First-principles data

Crystal, Space group, System, Theory, Remark, Result
Ba4GaTaO8 (barium gallium tantalum oxide), #65, -, r²SCAN, -, density 7.02 g/cm³; ΔE vs. competing phases -17 meV per atom; cohesion energy 5.96 eV atom⁻¹
Bi15Sc16TaS48, R3, (10-14) surface, r²SCAN, -, surface energy γ 0.59 J m-2
Pr3Re2O10 (praseodymium rhenium oxide), #12, -, HSE, 4f levels left out, theoretical minimum vertical gap between the valence and conduction bands 1.43 eV
MgNiMn3O8 (magnesium nickel manganese oxide), #166, -, r2SCAN+U, -, bulk elastic modulus 118 GPa